When BaGeTeO6 (P-31c, trigonal) (evaluated at temperature T = 300 K) is calculated with r2SCAN meta-GGA, the grain-interior phonon thermal conductivity parallel to a at 100 nm grain size is 7.2 W m-1 K-1, the b-axis lattice thermal conductivity of a single 100 nm grain is 7.2 W m-1 K-1 and the c-axis lattice thermal conductivity of a single 100 nm grain is 2.9 W m-1 K-1.